Task: estimate the HSE06 with spin–orbit coupling result for free holes in Mg4P6ON12 (space group I-43m, no. 217).
Answer: Seebeck coefficient at 300 K and a carrier concentration of 1e+18 cm⁻³ 779 uV/K, Seebeck coefficient at 300 K and a carrier concentration of 1e+19 cm⁻³ 581 uV/K, Seebeck coefficient at 300 K and a carrier concentration of 1e+20 cm⁻³ 383 uV/K and Seebeck coefficient at 300 K and a carrier concentration of 1e+21 cm⁻³ 188 uV/K

Task: estimate the HSE06 with spin–orbit coupling result for mobile electrons in Ca11Si4O18S (space group I4/mmm, no. 139).
Answer: maximum power factor per unit relaxation time (PF/τ) at 300 K 2.8 ×10¹⁰ W/(m K² s), maximum power factor per unit relaxation time (PF/τ) at 600 K 7.6 ×10¹⁰ W/(m K² s) and maximum power factor per unit relaxation time (PF/τ) at 900 K 14 ×10¹⁰ W/(m K² s)

Task: estimate the r2SCAN meta-GGA result for petedunnite (CaZnSi2O6) (space group C2/c) (at 300 K).
Answer: upper cut-off frequency enclosing 50% of the integrated spectral thermal conductivity κ(ω) for 100 nm grains 114 1/cm and upper cut-off frequency enclosing 90% of the integrated spectral thermal conductivity κ(ω) for 100 nm grains 421 1/cm

Task: estimate the r2SCAN meta-GGA result for K2NdP5O15 (space group Cc, no. 9).
Answer: elastic constant C44 25.6 GPa, elastic constant C55 32.7 GPa, elastic constant C66 31.9 GPa, elastic constant C15 -1.9 GPa, elastic constant C25 -0.9 GPa and elastic constant C35 5.2 GPa

Task: estimate the r2SCAN meta-GGA result for GeO (space group P212121, no. 19).
Answer: largest component of the Pockels tensor 1.74 pm/V, largest EO figure of merit n³r 30.4 pm/V and maximum n³r/ε with ε along the applied field 2.61 pm/V

Q: What does r²SCAN with spin–orbit coupling give for YSeS (space group Immm, no. 71) (remark: The undoped crystal's own electrons and holes change the coefficient by 10 μV/K or more up to 10¹⁸ per cm³ at 600 K and up to 10²⁰ at 900 K, and the second set's often at heavier doping and lower temperature too. Those values, of which some even have their sign reversed, hang on the gap, and on giving electrons and holes the same relaxation time. r2SCAN usually makes a gap too narrow. HSE06 gives these bands a gap of 1.24 eV)?
A: The undoped electrical conductivity over relaxation time along the a axis at 600 K is 0.014 ×10¹⁸ per Ω m s, the undoped electrical conductivity over relaxation time along the a axis at 900 K is 0.21 ×10¹⁸ per Ω m s, the intrinsic b-axis conductivity per unit relaxation time (σb/τ) at T = 600 K is 0.095 ×10¹⁸ per Ω m s, the intrinsic b-axis conductivity per unit relaxation time (σb/τ) at T = 900 K is 1.5 ×10¹⁸ per Ω m s, the σc/τ (undoped, 600 K) is 0.00055 ×10¹⁸ per Ω m s and the σc/τ (undoped, 900 K) is 0.0087 ×10¹⁸ per Ω m s.

Task: estimate the r²SCAN+rVV10 and r²SCAN result for AgZn2InTe4 (space group I-42m, no. 121).
Answer: largest squared electromechanical coupling factor for thickness-shear vibration 0.0 %, largest effective e31 of a substrate-clamped film 0.01 C m⁻² and largest piezoelectric energy harvesting (PEH) figure of merit 0 GPa

Q: What does r²SCAN+U and HSE06 give for GaCrWO6 (space group P42nm, no. 102)?
A: The static relative permittivity is 21.2.

Q: What does r²SCAN with spin–orbit coupling give for holes in K2NaInP2 (space group Ibam)?
A: The Seebeck coefficient at 600 K and a carrier concentration of 1e+18 cm⁻³ is 695 uV/K, the Seebeck coefficient at 600 K and a carrier concentration of 1e+19 cm⁻³ is 497 uV/K, the Seebeck coefficient at 600 K and a carrier concentration of 1e+20 cm⁻³ is 302 uV/K and the Seebeck coefficient at 600 K and a carrier concentration of 1e+21 cm⁻³ is 137 uV/K.

Q: What does r2SCAN meta-GGA give for Pd2AgBi (space group Fm-3m)?
A: The median phonon energy weighted by contribution to the resistivity at 77 K is 5.0 meV.

Q: What does r2SCAN meta-GGA give for ordered Ge0.5Si0.5 (space group P-6m2, no. 187) (T/K = 600)?
A: The phonon frequency below which 50% of the heat is carried is 64 1/cm and the phonon frequency below which 90% of the heat is carried is 135 1/cm.

Q: What does r²SCAN with spin–orbit coupling give for chalcopyrite MgSiAs2?
A: The intrinsic Seebeck coefficient at 900 K with DOS scattering is -632 uV/K.